DFT results

We ran r2SCAN meta-GGA on ScP (P-6m2) and found that its density of states within about 0.2 eV of the Fermi level is 0.103 states/eV per atom.
We ran r2SCAN+SOC on W2Ru3Ni (Cm) (+1.2% biaxial strain in the (100) plane) and found that its density of states within about 0.2 eV of the Fermi level is 1.034 states/eV per atom.
We ran DFT (PBEsol) on Mo3P2 (P4/mbm) and found that its density of states within about 0.2 eV of the Fermi level is 0.787 states/eV per atom.
We ran MGGAC on ordered LaP0.8Sb0.2 (R-3m) and found that its density of states within about 0.2 eV of the Fermi level is 0.108 states/eV per atom.
When Ti2CoAl5 (C2/m) is calculated with HISS, the density of states within about 0.2 eV of the Fermi level is 0.307 states/eV per atom, the shear modulus (Hill average) is 79.70 GPa, the Young's modulus (Hill average) is 196.3 GPa, the Poisson's ratio (Hill average) is 0.232, the longitudinal speed of sound in a polycrystal is 7.506 km/s and the transverse speed of sound in a polycrystal is 4.436 km/s.
When Pt3Fe3Cu2 (Cmmm) (on the lattice of Ni3Fe3Cu2) is calculated with DFT (PBEsol), the density of states within about 0.2 eV of the Fermi level is 0.995 states/eV per atom, the spin polarisation near the Fermi level is -19.35 % and the largest spin moment on one atom is 2.557 μB.
When NbAu2Zn (Fm-3m) is calculated with r2SCAN meta-GGA, the density of states within about 0.2 eV of the Fermi level is 0.556 states/eV per atom and the mean Fermi velocity is 4.276 10⁵ m/s.
When Co2Cu3Pt3 (Pm) is calculated with DFT (PBEsol), the density of states within about 0.2 eV of the Fermi level is 0.911 states/eV per atom, the spin polarisation near the Fermi level is -55.92 % and the largest spin moment on one atom is 1.842 μB.
We ran BLYP on marcasite-type rhodium pernitride (-0.8% uniaxial strain along [010]) and found that its density of states within about 0.2 eV of the Fermi level is 0.552 states/eV per atom.
When V2CrTe6 (C2/m) is calculated with rev-vdW-DF2 (remark: doubtful), the density of states within about 0.2 eV of the Fermi level is 0.498 states/eV per atom, the spin polarisation near the Fermi level is -30.12 % and the largest spin moment on one atom is 2.257 μB.
We ran DFT (PBEsol) on CaPdMg6 (P4/mmm) and found that its density of states within about 0.2 eV of the Fermi level is 0.569 states/eV per atom.
We ran vdW-DF-cx on CoNiAl2 (Pmma) (-1% biaxial strain in the (010) plane) and found that its density of states within about 0.2 eV of the Fermi level is 0.601 states/eV per atom.
When Cs2IrCl4IBr (I4mm) is calculated with DFT (PBEsol), the density of states within about 0.2 eV of the Fermi level is 0.866 states/eV per atom, the spin polarisation near the Fermi level is -53.60 % and the largest spin moment on one atom is 0.519 μB.
We ran TM on MoMnOsZn (F-43m) and found that its density of states within about 0.2 eV of the Fermi level is 0.678 states/eV per atom, its mean Fermi velocity is 2.603 10⁵ m/s, its spin polarisation near the Fermi level is -78.23 % and its largest spin moment on one atom is 1.162 μB.
When SrMoPO2 (P4/mmm) (at 16 GPa) is calculated with revTPSS, the density of states within about 0.2 eV of the Fermi level is 0.291 states/eV per atom.
When Pt5PbP (P4/mmm) (+2.4% biaxial strain in the (110) plane) is calculated with rVV10, the density of states within about 0.2 eV of the Fermi level is 0.386 states/eV per atom.
We ran mBEEF on YbAg2P2 (P-3m1) and found that its density of states within about 0.2 eV of the Fermi level is 0.570 states/eV per atom.
We ran EV93 on CaPd3B (Pm-3m) and found that its density of states within about 0.2 eV of the Fermi level is 0.715 states/eV per atom.
When Ir7Ag (Fm-3m) is calculated with DFT (PBEsol), the density of states within about 0.2 eV of the Fermi level is 1.332 states/eV per atom, the shear modulus (Hill average) is 170.8 GPa, the Young's modulus (Hill average) is 439.7 GPa, the elastic constant C11 is 506.9 GPa, the elastic constant C12 is 262.6 GPa and the elastic constant C44 is 213.8 GPa.
We ran r2SCAN meta-GGA on trititanium aluminide (Pm-3n) (on the lattice of V3Al) and found that its density of states within about 0.2 eV of the Fermi level is 1.103 states/eV per atom.
We ran r2SCAN meta-GGA on Pd5Cu3 (P4/mmm) and found that its density of states within about 0.2 eV of the Fermi level is 0.946 states/eV per atom.
When Hf2MgC (Cmcm) is calculated with r2SCAN meta-GGA, the density of states within about 0.2 eV of the Fermi level is 0.450 states/eV per atom.
When RuCoCuAl (P4mm) (+3% shear strain between [001] and [110]) is calculated with DFT-LDA, the density of states within about 0.2 eV of the Fermi level is 1.242 states/eV per atom, the mean Fermi velocity is 2.495 10⁵ m/s, the spin polarisation near the Fermi level is -35.62 % and the largest spin moment on one atom is 1.006 μB.
We ran PBEsol+SOC on FeB-type manganese monoboride and found that its density of states within about 0.2 eV of the Fermi level is 0.599 states/eV per atom, its largest spin moment on one atom is 1.822 μB and its largest orbital moment on one atom, in size is 0.014 μB.